First-principles data

* OH⁻ attack on an AlCl2(H2O)-NHAl(OH)2(H2O) cluster representing AlN with Al–N bond rupture in aqueous medium, reactants plus 3 explicit H2O, etchant conc. 1 M, hydrolysis route: LC-ωPBE-D3(BJ)/SMD//B3LYP-D4 (remark: this method missed its lab check; the change with temperature is unreliable; the metal has fewer neighbors than in many solids, so may react far more easily than its film; the metal may hold too few waters; ωB97M-V's barriers on metals are below measured ones; forms with a further bridge, which can be much lower, were left out) log10 of the Eyring rate per bond in s⁻¹ (80 °C, 1 mol/L of etchant) 7.1
* Al2SbAs in P-4m2, P on Al's site, an ordered alloy: HSE06 (remark: spin-orbit coupling matters here, and is left out) transition level above valence band (+2/+1) 0.36 eV, transition level below conduction band (+2/+1) 0.98 eV, transition level above valence band (+1/0) 0.71 eV, transition level below conduction band (+1/0) 0.64 eV
* gaseous InI2, name: indium diiodide: binary-encounter-Bethe (BEB) theory on G0W0 levels//ωB97X-D3(BJ) (remark: not checked against measurements) total electron-impact ionization cross section at 70 eV 15.4 Å², total electron-impact ionization cross section at 100 eV 14.2 Å², total electron-impact ionization cross section at 200 eV 10.6 Å², total electron-impact ionization cross section at 500 eV 6.02 Å², total electron-impact ionization cross section at 1000 eV 3.62 Å²
* MgZn3Se4 in P-43m, C on Se's site, an ordered alloy: r2SCAN with HSE06 band edges (remark: a charge may not be stable; a further charge may be stable) highest stable charge 3 e
* VSi$_{2}$ (vanadium silicide) in P6$_{2}$22, No. 180, F bound to the Si vacancy, F coordinated by 2 V and 4 Si, vacancy formation energy included, F referenced to F$_{2}$ gas and removed Si to elemental Si: r2SCAN+rVV10 on rescaled r2SCAN geometries (remark: not checked against measurements) solution energy (without zero-point energy) 0.52 eV, solution energy (with zero-point energy from r2SCAN) 0.54 eV
* zinc-blende AlP in F-43m, No. 216, lead replacing aluminum, atoms exchanged with reservoirs of the pure elements: HSE06 (remark: not checked against measurements) formation energy with Fermi level in mid gap 2.23 eV, most stable charge with Fermi level in mid gap 1 e, formation energy with Fermi level at valence band top (charge +1) 1.09 eV, formation energy with Fermi level at valence band top (charge 0) 3.05 eV
* diamond cubic Si, indium at a substitutional site complexed with platinum at a substitutional site, ground-state configuration in each charge state: HSE06 (remark: the spin is unsure) lowest principal value of the elastic dipole (positive if it expands the crystal) (charge -1, Fermi level at the valence band top) -1.5 eV, middle principal value of the elastic dipole (positive if it expands the crystal) (charge -1, Fermi level at the valence band top) 1.2 eV, highest principal value of the elastic dipole (positive if it expands the crystal) (charge -1, Fermi level at the valence band top) 17.1 eV
* amorphous In-Ga-Zn-O (In:Ga:Zn = 2:1:2), O atom (bonded to 2 In and 1 Ga; 3.49 Å from the defect) at an O vacancy (charge +2; the missing O was bonded to 2 In and 1 Zn; nearest metals In at 2.3 Å, Zn at 2.6 Å, Zn at 2.8 Å, In at 2.9 Å and Zn at 3.2 Å): LAK on r2SCAN geometries (remark: such values missed their lab check; a learned potential made the glass) quadrupole coupling C_Q of ¹⁷O 5.04 MHz
* Sb at the Σ9 (221)[1-10] symmetric tilt grain boundary in bcc Mo, one solute atom per 0.89 nm²: PBEsol (remark: the same calculation in r2SCAN missed its lab check) segregation energy from a substitutional site in bulk Mo (negative if bound) (most stable site) -1.11 eV
* initially bare W(110), then modified (added H: 21.2 per nm²), recoil ejection of W from the surface, kick along the outward normal to the W atom, which has 10 W-W and 4 W-H bonds to the surface and lies 1.21 Å below the highest atom, 0.85 nm² cell at 0 K: PBEsol on r2SCAN geometries (remark: the same calculation in r2SCAN missed its lab check on differences between elements' cohesive energies; the free atom's calculated spin isn't the real one's) frozen-atom removal energy (to take neutral W far away with every atom frozen) 13.11 eV
* a-In-Zn-O (cation ratio In:Zn = 1:5), mean spectrum of 8 random O atoms, sample 4, generated by quenching, no defect introduced, smeared by 1 eV, energy axis anchored to the peak position measured for ZnO: LAK with a full core hole on r2SCAN geometries (remark: such values missed their lab check; a learned potential made the glass) onset of the O K-edge absorption (where the cross-section reaches 0.25 Mb) 531.69 eV, centroid of the O K-edge absorption (over 528 to 548 eV) 538.61 eV, peak energy of the O K-edge absorption (1st of 2 peaks) 534.8 eV, peak energy of the O K-edge absorption (2nd of 2 peaks) 538.2 eV
* amorphous SiOₓ with x = 1.75 (modelled as Si40O70), reaction Si-Si + NH3 → Si-NH2 + H-Si of one molecule with one Si-Si bond, mean over 3 typical bonds: PBE0-D3(BJ) on r2SCAN+rVV10 geometries (remark: the same calculation in r2SCAN+rVV10 missed its lab check on reaction energies; the glass is a bond-switching model; many such bonds gave no path) reaction energy (from the free gas and the empty glass, negative if favourable) 0.27 eV